First-principles data

Crystal & System & Functional & Remark & Result \\
\hline
gas-phase exchange reaction between SiH[N(CH$_3$)$_2$]3 and SiH$_2$Cl$_2$ to form SiHCl[N(CH$_3$)$_2$]2 + SiH$_2$ClN(CH$_3$)$_2$ & - & ωB97X-D3(BJ) & - & ΔS‡(298 K, 1 bar) relative to separated reactants on the singlet surface -200.9 J/(mol K); vibrational zero-point component of Δ‡H on the singlet PES referenced to the separated reactants 11.7 kJ/mol \\
the gas-phase silylation MoCp2Cl2 + SiH4 → Mo(SiH3)CpCl2 + CpH & - & ωB97X-D3(BJ) & - & entropy change from separated reactants to the triplet-path TS at 298 K and 1 bar -131.4 J/(mol K); ΔZPVE from separated reactants to the transition state on the triplet PES -4.1 kJ/mol \\
gas-phase ligand exchange between AlHCl$_2$ and SiH$_4$ to form AlH$_2$Cl and SiH$_3$Cl & - & ωB97X-D3(BJ) & - & ΔS‡(298 K, 1 bar) relative to separated reactants on the singlet surface -137.9 J/(mol K); vibrational zero-point component of Δ‡H on the singlet PES referenced to the separated reactants 7.5 kJ/mol \\
gas-phase abstraction Pt(CH3)3Cp + NH2 → Pt(CH2)(CH3)2Cp + NH3 & - & ωB97X-D3(BJ) & - & ΔS‡(298 K, 1 bar) relative to separated reactants on the doublet surface -145.6 J/(mol K); ZPVE term in the enthalpy barrier for the doublet channel with respect to infinitely separated reactants -1.5 kJ/mol \\
the gas-phase protolysis Zr(CH3O)Cl3 + CH3OH → Zr(CH3O)2Cl2 + HCl & - & ωB97X-D3(BJ) & - & ΔS‡(298 K, 1 bar) relative to separated reactants on the singlet surface -154.8 J/(mol K); vibrational zero-point component of Δ‡H on the singlet PES referenced to the separated reactants -8.5 kJ/mol \\
the gas-phase reaction InMe2(OtBu) → InMe2(OH) + Me2C=CH2 & - & PBE0-D3(BJ) & not checked against measurements & entropy of activation at 298 K and 1 bar (one step) 17 J/(mol K) \\
gas-phase addition MoO2Br2 + SiCl(CH3)3 → MoO(Si(CH3)3(O))Br2Cl & - & ωB97X-D3(BJ) & - & ΔS‡(298 K, 1 bar) relative to separated reactants on the singlet surface -179.8 J/(mol K); vibrational zero-point component of Δ‡H on the singlet PES referenced to the separated reactants 2.8 kJ/mol \\
gas-phase protolysis SiH(N(CH3)2)3 + PH3 → CH3N(CH3)Si(N(CH3)2)(PH2)N(CH3)CH3 + H2 & - & ωB97X-D3(BJ) & - & ΔS‡(298 K, 1 bar) relative to separated reactants on the singlet surface -160.7 J/(mol K); vibrational zero-point component of Δ‡H on the singlet PES referenced to the separated reactants 3.4 kJ/mol \\
gas-phase protolysis Ir(cod)Cp + HI → Ir(cod)I + CpH & cod: 1,5-cyclooctadiene & ωB97X-D3(BJ) & - & ΔS‡(298 K, 1 bar) relative to separated reactants on the singlet surface -154.5 J/(mol K); vibrational zero-point component of Δ‡H on the singlet PES referenced to the separated reactants 10.5 kJ/mol \\
gas-phase formation of Nb(CH$_3$O)$_2$Cl$_3$ and HCl from Nb(CH$_3$O)Cl$_4$ and CH$_3$OH by protonolysis & - & ωB97X-D3(BJ) & - & ΔS‡(298 K, 1 bar) relative to separated reactants on the singlet surface -171.0 J/(mol K); vibrational zero-point component of Δ‡H on the singlet PES referenced to the separated reactants -8.0 kJ/mol \\
the gas-phase protolysis MoO(CH3O)3Cl + CH3OH → MoO(CH3O)4 + HCl & - & ωB97X-D3(BJ) & - & ΔS‡(298 K, 1 bar) relative to separated reactants on the singlet surface -175.5 J/(mol K); vibrational zero-point component of Δ‡H on the singlet PES referenced to the separated reactants -6.7 kJ/mol \\
the gas-phase abstraction Cu(hfac)(vtms) + H → Cu(Si(CH2)(CH3)2(CHCH2))(hfac) + H2 & hfac: hexafluoroacetylacetonate, vtms: vinyltrimethylsilane, SiC5H12 & ωB97X-D3(BJ) & - & ΔS‡(298 K, 1 bar) relative to separated reactants on the doublet surface -90.4 J/(mol K); ZPVE term in the enthalpy barrier for the doublet channel with respect to infinitely separated reactants -6.0 kJ/mol \\
gas-phase reaction MoCp2 + SiH3NHSiH3 → MoH(N(SiH3)2)Cp2 & second reactant: a molecular model of an imide bridge; surface modeled: silicon nitride & ωB97X-D3(BJ) & - & entropy change from separated reactants to the triplet-path TS at 298 K and 1 bar -168.7 J/(mol K); ΔZPVE from separated reactants to the transition state on the triplet PES -3.8 kJ/mol \\
gas-phase formation of SiH$_2$(OCH$_3$)$_2$ and HCl from SiH$_2$ClOCH$_3$ and CH$_3$OH by protonolysis & - & ωB97X-D3(BJ) & - & ΔS‡(298 K, 1 bar) relative to separated reactants on the singlet surface -177.9 J/(mol K); vibrational zero-point component of Δ‡H on the singlet PES referenced to the separated reactants 4.9 kJ/mol \\
gas-phase reaction of TaBr$_5$ with HN(CH$_3$)$_2$ to form Ta(N(CH$_3$)$_2$)Br$_4$ by proton transfer and HBr elimination & - & ωB97X-D3(BJ) & - & ΔS‡(298 K, 1 bar) relative to separated reactants on the singlet surface -179.7 J/(mol K); vibrational zero-point component of Δ‡H on the singlet PES referenced to the separated reactants 2.2 kJ/mol \\
gas-phase formation of Al(CH$_3$O)$_2$Cl and CH$_4$ from Al(CH$_3$O)(CH$_3$)Cl and CH$_3$OH by protonolysis & - & ωB97X-D3(BJ) & - & ΔS‡(298 K, 1 bar) relative to separated reactants on the singlet surface -164.9 J/(mol K); vibrational zero-point component of Δ‡H on the singlet PES referenced to the separated reactants -4.6 kJ/mol \\
gas-phase ligand exchange Ti(CH3)2CpCl + Al(CH3)3 → Ti(CH3)3Cp + Al(CH3)2Cl & - & ωB97X-D3(BJ) & - & ΔS‡(298 K, 1 bar) relative to separated reactants on the singlet surface -198.7 J/(mol K); vibrational zero-point component of Δ‡H on the singlet PES referenced to the separated reactants 8.4 kJ/mol \\
the gas-phase oxidative addition CoH(PF3)3 + SiH2Cl2 → CoH(SiH2Cl)Cl(PF3)3 & - & ωB97X-D3(BJ) & - & ΔS‡(298 K, 1 bar) relative to separated reactants on the singlet surface -200.7 J/(mol K); vibrational zero-point component of Δ‡H on the singlet PES referenced to the separated reactants 5.7 kJ/mol \\
the gas-phase abstraction Mo((CH3)3CN)2Cl2 + CH3 → Mo(CH3C(CH2)(CH3)N)((CH3)3CN)Cl2 + CH4 & - & ωB97X-D3(BJ) & - & ΔS‡(298 K, 1 bar) relative to separated reactants on the doublet surface -134.0 J/(mol K); ZPVE term in the enthalpy barrier for the doublet channel with respect to infinitely separated reactants -3.0 kJ/mol \\
gas-phase ligand exchange Pt(CH3)3Cp + SiH3N(CH3)2 → Pt(N(CH3)2)(CH3)2Cp + SiH3CH3 & - & ωB97X-D3(BJ) & - & ΔS‡(298 K, 1 bar) relative to separated reactants on the singlet surface -226.5 J/(mol K); vibrational zero-point component of Δ‡H on the singlet PES referenced to the separated reactants 7.7 kJ/mol \\
gas-phase reaction Mo(N(CH3)2)4 + cyclo[NHSiH2NHSiH2] → Mo(cyclo[NSiH2NHSiH2])(N(CH3)2)3 + HN(CH3)2 & second reactant: a molecular model of a silazane ring of two Si; surface modeled: silicon nitride & ωB97X-D3(BJ) & a structure keeps a stray imaginary mode & ΔS‡(298 K, 1 bar) relative to separated reactants on the singlet surface -194.7 J/(mol K); vibrational zero-point component of Δ‡H on the singlet PES referenced to the separated reactants 1.0 kJ/mol \\
the gas-phase protolysis Sn(CH3)2F2 + HF → Sn(CH3)F3 + CH4 & - & ωB97X-D3(BJ) & - & ΔS‡(298 K, 1 bar) relative to separated reactants on the singlet surface -142.7 J/(mol K); vibrational zero-point component of Δ‡H on the singlet PES referenced to the separated reactants -1.5 kJ/mol \\
gas-phase abstraction Cu(hfac)(cod) + OH → Cu(cyclo[CH2CH2CHCHCH2CHCHCH])(hfac) + H2O & cod: 1,5-cyclooctadiene, hfac: hexafluoroacetylacetonate & ωB97X-D3(BJ) & - & ΔS‡(298 K, 1 bar) relative to separated reactants on the doublet surface -158.3 J/(mol K); ZPVE term in the enthalpy barrier for the doublet channel with respect to infinitely separated reactants 0.2 kJ/mol \\
gas-phase ligand exchange between SiHCl$_2$CH$_2$CH$_3$ and Zn(C$_2$H$_5$)$_2$ to form SiHCl(CH$_2$CH$_3$)$_2$ and Zn(C$_2$H$_5$)Cl & - & ωB97X-D3(BJ) & - & ΔS‡(298 K, 1 bar) relative to separated reactants on the singlet surface -193.9 J/(mol K); vibrational zero-point component of Δ‡H on the singlet PES referenced to the separated reactants 2.6 kJ/mol \\